Simulation summary

H* on clean RuO2(110), surface coverage 0.85 /nm² | vdW-DF2 | d_min(H_ads-O_surf): 0.97 angstrom
atomic H adsorbed on hydroxylated wurtzite ZnO(0001), with 5.6 bridging OH per nm², surface coverage 0.92 /nm² | r2SCAN+rVV10 (remark: a self-trapped state could be lower; the gap nearly closes, so it's sensitive to the cell and method; the slab has an unscreened polarization field; a bond of the surface opens) | d_min(H_ads-O_surf): 0.99 angstrom
atomic H adsorbed on bare anatase TiO2(001), surface coverage 0.78 /nm² | r2SCAN+rVV10 (remark: a self-trapped state could be lower; the gap nearly closes, so it's sensitive to the cell and method; the real surface's reconstruction is left out) | d_min(H_ads-O_surf): 0.97 angstrom
atomic H adsorbed on bare bixbyite In2O3(111), surface coverage 0.56 /nm² | r2SCAN+rVV10 (remark: a self-trapped state could be lower; the gap nearly closes, so it's sensitive to the cell and method) | d_min(H_ads-O_surf): 0.96 angstrom
HCl at the OH-terminated Si(111) surface, one OH per topmost Si, not dissociated, surface concentration 0.87E14 cm-2 | r2SCAN+rVV10 (remark: partly dissociated, with a bond stretched by over 18%; an idealized termination) | d_min(H_ads-O_surf): 1.21 angstrom | shortest Cl-H···O hydrogen bond length, from adsorbate H to acceptor O: 1.21 angstrom | largest change in chlorine-hydrogen bond length on adsorption: 0.258 angstrom
atomic H adsorbed on fluorinated bixbyite Y2O3(111), with 3.1 bridging F per nm², surface coverage 0.52 /nm² | r2SCAN+rVV10 | d_min(H_ads-O_surf): 0.96 angstrom